isolated slab with 8 metal-atom layers built from bulk ferroelectric Pca21 Hf0.5Zr0.5O2 in the (101) orientation, slab with 1 additional O per side in a 37 Å² cell forming surface peroxide, c as the polar axis, Hf planes alternating with Zr planes by r²SCAN+rVV10 (remark: not checked against measurements; includes the effect of the field from its faces' net charge; the bare film is only metastable; it may have no barrier to the lower form; only metastable) -> ΔE per O added as peroxide (from bare film + O2, ΔE < 0 favourable) -0.408 eV
Pd2Si (P-62m), Zn migration by the vacancy mechanism, on Pd's site, paired with a vacancy of Pd by optB86b-vdW on r²SCAN geometries (remark: not checked against measurements; activation energies built on it missed their lab check) -> migration energy in the (001) plane 1.17 eV, upper limit on the migration energy for diffusion in all three dimensions 1.36 eV, maximum saddle-point energy of the dopant-moving jumps, with the lowest dopant–vacancy pair as zero 0.34 eV
CO adsorbed on Si-terminated NiSi2(111) precovered with 7.8 CO per nm², 1.15 nm² cell by rev-vdW-DF2 (remark: the surface itself rearranges; an adsorbed state may be short-lived; the layer has a lower arrangement that the search missed; the layer is metastable) -> net Bader charge of the adsorbate -2.15 e, adsorbate-induced work function change 0.15 eV, highest-frequency harmonic mode of the adsorbate 959 cm⁻¹
amorphous In-Ga-Zn oxide (In:Ga:Zn = 3:2:1), O atom (neighbours Ga at 2.02 Å (which has 4 O), In at 2.17 Å (6 O), In at 2.23 Å (6 O), In at 2.23 Å (5 O); 2.44 Å from the defect) at an O vacancy holding one H (charge +1; as H on metal; the missing O was bonded to 2 In and 1 Ga; nearest metals Ga at 1.8 Å, In at 2.2 Å, In at 2.3 Å, In at 3.6 Å and Ga at 3.7 Å) by r²SCAN ΔSCF (remark: not checked against measurements; a learned potential made the glass; without the cell's charged background, about 0.2 eV higher per unit of positive charge) -> O 1s core-level binding energy shift relative to the O average in the defect-free film -0.39 eV
the second transition state in the aqueous cleavage of the Zr-O bond of Zr(OH)3-OZr(OH)3 (a cluster model of ZrO2) by NH2OH (by its O), 3 further explicit waters, etchant at 1 mol/L, a path on which the metal first binds the new group; at this point: Zr-O breaks by B3LYP-D4/C-PCM -> d(Zr–O) for the bond to the leaving group 3.341 angstrom, absolute value of the imaginary frequency 56 cm⁻¹
antipolar Pbca-HfO2 with 3.12% O-site vacancies that are not charge-compensated, pseudomorphic to the polar phase's (111) plane biaxially strained by +2%, adopting its own minimum-energy orientation, Hf32O62 cell by HSE06 on r²SCAN+rVV10 geometries (remark: not checked against measurements) -> highest occupied electronic level measured from that of the polar Pca2_1 film, with energies lined up at the anions -0.01 eV, conduction band minimum relative to that of the polar Pca21 film (aligned at the anions) 0.06 eV
corundum (Al2O3), Y-H pair (Y_Al–H_i), charge 0, spin 1/2, about C1 symmetry, nucleus: O with 4 Al at 1.87 to 2.01 Å and 1 H at 2.01 Å, 2.01 Å from the atom with the most spin by HSE06 (remark: this charge is never the stable one) -> isotropic ¹⁷O hyperfine constant A_iso -43.2 MHz, ¹⁷O dipolar hyperfine coupling T (A∥ = a_iso + 2T) -10.0 MHz, ¹⁷O nuclear quadrupole coupling e²Qq/h 2.13 MHz, η 0.45, spin-up minus spin-down electron count in the atom's Voronoi cell 0.055 electrons, s-projected spin magnetization within the atom's PAW sphere 0.005 electrons
Cu substituting for Al at the coincidence interface of RuAl(110) with Si-terminated 3C-SiC(111), areal solute density 1/1.64 nm⁻², commensurate 13:20 surface cells, θ = 16.1°, ε(SiC) = 0.8%, -1.3% by RPBE (remark: the same calculation in r2SCAN missed its lab check; an idealized interface, with no sites tried inside the SiC) -> Rice-Wang change in work of separation per solute atom, solute on the RuAl fracture surface (negative if embrittling) 0.54 eV
ZrS2 (P-3m1), brittle cleavage parallel to the (10-10) crystallographic plane, 1T, interplanar spacing at the cut 1.06 Å, S outermost on both halves by rev-vdW-DF2 on rescaled r²SCAN+rVV10 geometries (remark: not checked against measurements) -> ideal work of separation to form two surfaces relaxed with (1×1) periodicity 1.537 J/m², rigid W_sep (both faces together, unrelaxed) 1.992 J/m², critical cleavage stress σc (rigid blocks, estimated at the separation where the r2SCAN+rVV10 stress peaks) 13.8 GPa
vapor-phase elimination of atomic O from CrOCl4 to give CrCl4 by CCSD(T)//ωB97X-D3(BJ) (remark: not checked against measurements; some of this molecule's thresholds have a large triples correction) -> BDE at 0 K 2.34 eV
bare In0.5Ga0.5As(110), C atom (in CH3; bonded to 3 H, and to Ga of the surface) of reacted GaMe3 (split into C2H6Ga (on As) and CH3 (on Ga)), coverage 0.69 per nm² by PBEsol ΔSCF on r²SCAN+rVV10 geometries (remark: not checked against measurements; the alloy is an ordered stand-in; other products may be lower) -> shift in carbon 1s binding energy from that of carbon bonded to 3 H and Ga in trimethylgallium vapour -1.66 eV
HfO2 (Pca21), N on O's site next to Ta on Hf's site, charge +1, spin 1/2, on the O site with 3 Hf at a mean 2.10 Å, about C1 symmetry, nucleus: O with 1 Ta at 2.07 Å and 2 Hf at 2.08 to 2.18 Å, 2.63 Å from the atom with the most spin by PBEsol on HSE06 geometries (remark: the electron may be partly the host's own) -> isotropic ¹⁷O hyperfine constant A_iso -5.46 MHz, ¹⁷O dipolar hyperfine coupling T (A∥ = a_iso + 2T) -8.46 MHz, ¹⁷O nuclear quadrupole coupling e²Qq/h 1.52 MHz, spin-up minus spin-down electron count in the atom's Voronoi cell 0.051 electrons
CH3CH(CH3)OH(ad) → CH3CH(CH3)O(ad) + H(ad) on EtCp/Mo(110) (EtCp precoverage 2.3 × 10¹⁴ cm⁻²), A = 1.75 nm² by RPBE//rev-vdW-DF2 (remark: the clean surface's cell may differ in width) -> transition-state energy relative to that on the clean surface, both referenced to the gas phase 0.80 eV
Ir (Fm-3m), Mn-H pair (Mn on Ir's site and interstitial H), 108-site supercell by RPBE on rescaled r²SCAN geometries (remark: not checked against measurements; only an order of magnitude, with no vibrational entropy) -> base-10 logarithm of the mass-action constant for pair formation at 100 °C (dilute solution, concentrations per host atom) 2.8, base-10 logarithm of the mass-action constant for pair formation at 400 °C (dilute solution, concentrations per host atom) 2.1
amorphous In-Zn-O with In:Zn = 2:1, In atom (with a share of the trapped electrons; neighbours O at 2.10, 2.12, 2.15 and 2.16 Å; nearest metal In at 2.80 Å; 2.28 Å from the defect) at an O vacancy (charge 0; the missing O was bonded to 3 In; nearest metals In at 1.7 Å, In at 2.3 Å, In at 2.5 Å, In at 3.0 Å and In at 3.2 Å) by LAK ΔSCF on r²SCAN geometries (remark: not checked against measurements; a learned potential made the glass; the structure isn't a minimum in HSE06) -> In 3d core-level binding energy shift relative to the In average in the defect-free film -0.17 eV
a-HfO2/1L-MoS2 heterostructure, O vacancy (charge 0; 1.1 Å into the amorphous HfO2 from the interface; nearest its centre are S at 0.6 Å, Hf at 2.0 Å and Hf at 2.3 Å) in a stack by PBEsol on HSE06+D3(BJ) geometries (remark: atoms' shifts narrowly missed their lab check; one small model of the interface; includes a wider rearrangement of the stack; atoms move off their sites) -> initial-state shift in the 1s binding energy of one oxygen atom caused by the defect centered 2.9 Å away 0.05 eV, initial-state shift in the 1s binding energy of one oxygen atom caused by the defect centered 3.0 Å away -0.11 eV, initial-state shift in the 1s binding energy of one oxygen atom caused by the defect centered 3.2 Å away -0.02 eV, defect-induced O 1s BE shift without final-state effects (mean of 2 atoms 3.5 Å from the defect center) 0.06 eV, initial-state shift in the 1s binding energy of one oxygen atom caused by the defect centered 3.7 Å away 0.10 eV, initial-state shift in the 2p binding energy of one sulfur atom caused by the defect centered 3.7 Å away 0.01 eV
Au (Fm-3m), Zr on Au's site at the 1/2⟨110⟩ edge dislocation, Burgers vector 1/2⟨110⟩, line along ⟨112⟩, glide plane (111), one defect per 10.0 Å of line by PBEsol -> nearest-neighbor distance of Zr at the dislocation core 2.81 angstrom, net charge of Zr at the dislocation core from Löwdin population analysis -0.04 e, core-centre distance of the minimum-energy site 4.9 angstrom, excess Voronoi volume of its most stable site in the clean dislocation core 5.3 %
Si(110) with a single hydrogen atom chemisorbed on each first-layer silicon atom, etch step (*Si)(*SiH)2Si• + CHF3(g) → (*Si)(*SiH)2SiF + CHF2(g) (the dangling bond taking F from CHF3), in-plane cell area of 1.25 nm² by transition-state theory on HSE06-D3(BJ)//r²SCAN+rVV10 with a ωB97M-V cluster correction (remark: r2SCAN+rVV10 missed its lab check on barriers; semilocal DFT tends to lower or remove radicals' barriers) -> decadic logarithm of the barrier-crossing frequency per vacant site in s⁻¹ from the gas at 1 Torr and 25 °C -19.9, decadic logarithm of the barrier-crossing frequency per vacant site in s⁻¹ from the gas at 1 Torr and 250 °C -10.0, decadic logarithm of the barrier-crossing frequency per vacant site in s⁻¹ from the gas at 1 Torr and 600 °C -4.4, common logarithm of the rate coefficient in s⁻¹ for crossing the barrier from the adsorbed state at 25 °C -11.3
substitutional tantalum at the Hf site in the 180° polarization domain wall lying on (100) in Pca2_1 HfO2, tetragonal pattern reversed, polar layers in register, charge +1, defect at (0, 0, 0) in the non-polar parent cell, one defect per 51 Å² of wall, wall moving with O crossing the cation plane by LDA on r²SCAN+rVV10 geometries (remark: not checked against measurements; a well on the path isn't counted; uncorrected for its images' field, which can attract the wall) -> easier-direction activation barrier for a domain-wall step across the defect 0.148 eV, activation energy of the single wall step that crosses the defect, taken in the harder direction 0.232 eV, overall energy barrier for the domain wall to pass the defect, easier direction 0.198 eV, overall energy barrier for the domain wall to pass the defect, harder direction 0.232 eV
F on O's site in amorphous InGaZnO4 of low density (5.24 g/cm³), at an O site originally bonded to Zn at 1.99 Å, Zn at 2.00 Å, In at 2.05 Å, In at 2.16 Å by HSE06 (remark: a learned potential made the glass; not checked against measurements; one site in one model; includes a lasting rearrangement of the glass) -> Fermi level, counted upwards from the conduction band minimum, at which the ion takes two electrons and parts into a neutral O vacancy and a distant ion (charge +1) 0.63 eV
aqueous cleavage of the Si-O bond of Si(OH)3-OB(OH)3⁻ (a cluster model of borosilicate glass) by two HF, 3 extra explicit H2O, [preassociated etchant] = 1 M, associative mechanism by r²SCAN-D4/SMD//B3LYP-D4 (remark: this method missed its lab check) -> overall free-energy barrier ΔG‡ (25 °C, largest climb from the reactants or any earlier minimum) 67.1 kJ/mol, log10 of the reaction rate per bond in 1/s from the Eyring equation at 25 °C with the preassociated etchant complex at 1 M 1.0
dissociation of adsorbed CH3CH2CH2CH into adsorbed CH3CH2CH2C and H on Mo/Si-terminated tetragonal MoSi2(110) by harmonic transition-state theory on r²SCAN+rVV10//rev-vdW-DF2 (remark: the same calculation in rev-vdW-DF2 missed its lab check on barriers) -> lg(k_fwd/s⁻¹) at 200 °C 11.0, lg(k_fwd/s⁻¹) at 300 °C 11.4, lg(k_fwd/s⁻¹) at 400 °C 11.7, common logarithm of the rate constant of the back reaction in s⁻¹ per site, at 300 °C and unit coverages 5.8
a free-standing (111) film of 6 cation layers cut from monoclinic (P21/c) ZrO2, bare, doped with 1 La for Zr and 1 interstitial H per 49 Å² cell, dopants in the outermost cation layer by PBEsol on r²SCAN+rVV10 geometries (remark: the same calculation in r2SCAN+rVV10 missed its lab check) -> segregation energy, E(La at site) − E(La at slab centre) -2.343 eV per La
TaAs (I41md), isolated [100] nanowire with a diameter of 1.86 nm, made, 54 atoms/cell, cell formula Ta27As27 by r2SCAN (remark: partly reconstructed from the ideal cut; magnetic here, unlike the bulk, perhaps spuriously) -> max. site magnetic moment 0.56 μ_B, lowest signed atom-resolved magnetic moment (positive along the largest moment) -0.32 μ_B, signed sum of atomic magnetic moments in the 54-atom cell 1.29 μ_B
CoSi2 (Fm-3m), single additional Ge atom, in a Co site, the original Co pushed off it by PBEsol (remark: not checked against measurements; probably only metastable against splitting into two defects) -> defect formation energy relative to the lowest-energy Ge site at the Co-rich limit where a native defect becomes spontaneous 1.39 eV, defect formation energy relative to the lowest-energy Ge site at the Si-rich limit where a native defect becomes spontaneous 1.17 eV, relative formation energy of Ge (most stable site = 0) at chemical potentials midway between the two limits 1.18 eV
wurtzite ZnO, clean (10-10) surface, ordered monolayer of the thiol C11H24OS (R-SH → RS* + H*, R = 11-hydroxyundecyl, H* on a surface anion) by r²SCAN+rVV10 on rev-vdW-DF2 geometries (remark: this kind of calculation missed its lab check) -> packing density with the lowest energy per molecule among 2.98, 3.98 and 4.47 2.98 molecules/nm²
amorphous Ga-Zn-O with Ga:Zn = 1:5, Zn atom (neighbours O at 1.87, 1.94 and 1.95 Å; nearest metal Zn at 2.79 Å; 2.41 Å from the defect) at an O vacancy (charge +2; the missing O was bonded to 4 Zn; nearest metals Zn at 2.1 Å, Zn at 2.4 Å, Zn at 2.5 Å, Zn at 2.5 Å and Zn at 3.0 Å) by LAK on r²SCAN geometries (remark: such values missed their lab check; a learned potential made the glass) -> ⁶⁷Zn C_Q 49.3 MHz, quadrupole asymmetry parameter η 0.48
Ba-doped m-HfO2 (P21/c), 6.25 cat% Ba, with 3.12% compensating O vacancies, on a (111) polar-phase template at 0% epitaxial strain, in its own energetically favored orientation, one Hf30Ba2O62 quasirandom configuration by HSE06 on r²SCAN+rVV10 geometries (remark: not checked against measurements; the monoclinic phase is strongly distorted) -> highest occupied electronic level measured from that of the polar Pca2_1 film, with energies lined up at the anions -0.08 eV, conduction band minimum relative to that of the polar Pca21 film (aligned at the anions) -0.18 eV
Hf0.5Zr0.5O2, tetragonal, S.G. P42/nmc, N on 3.12% of anion sites, compensating O vacancies on 1.56% of O sites, on a (111) polar-phase template at +2% epitaxial strain, in its own energetically favored orientation, one Hf16Zr16O61N2 quasirandom configuration by r2SCAN (remark: not checked against measurements; the tetragonal cell is distorted, and is tetragonal only on average) -> ε∞ (mean) 4.94
YAG (Y3Al5O12) (Ia-3d), vanadium replacing Al, site 16a, first coordination shell 6 × O, average site–O distance 1.92 Å by DD-RSH-CAM (remark: a charge may not be stable; the carriers may be the host's own; this method missed its lab check) -> lowest stable charge state -2 e
hydroxylated (101) face of α-cristobalite (SiO2) bearing 4.9 Q³ silanols per nm², etch step (*CH2)SiF(CH3)2 + HF(g) → *CH3 + SiF2(CH3)2(g) (HF breaking the last Si-C back bond), in-plane cell area of 1.63 nm² by r²SCAN+rVV10 (remark: not checked against measurements) -> adsorption energy of the pre-reaction complex (negative if exothermic) -0.38 eV, reaction energy from separated reactants to separated products -1.17 eV, energy change on forming the adsorbed products from the separated reactants -1.59 eV, desorption energy of the gas-phase product 0.42 eV
Cu (Fm-3m), adsorbed atomic Br on the (111) surface, unreconstructed, with the B step (close-packed, with a triangular microfacet), on the vicinal (332) surface with terraces 11.7 Å wide, one Br per 7.6 Å of step, with Br at the step, in an fcc hollow, bonded to 2 Cu of the step's edge and 1 Cu of the terrace by PBEsol -> height h above the ideal (unrelaxed) step edge 1.89 angstrom, Δx from the unrelaxed step edge (+x towards the lower terrace) -0.43 angstrom, shortest Br-Cu interatomic distance 2.40 angstrom